Calculated properties

At the HSE level, a nitrogen-for-oxygen substitution complexed with the lithium interstitial in monoclinic HfO₂ (P2₁/c) (charge -1, spin 1/2, on the O site with 4 Hf at a mean 2.20 Å, about C1 symmetry, nucleus: Li with 3 O at 1.81 to 2.03 Å, 1 N at 2.04 Å and 6 Hf at 2.51 to 2.81 Å, part of the defect, 2.8 Å from the atom with the most spin) (remark: this charge is never the stable one) shows a smallest-magnitude principal value of the ⁷Li hyperfine tensor of 39.9 MHz, a ⁷Li A-tensor eigenvalue with the second-largest absolute value of 40.5 MHz and a largest-magnitude principal value of the ⁷Li hyperfine tensor of 50.3 MHz.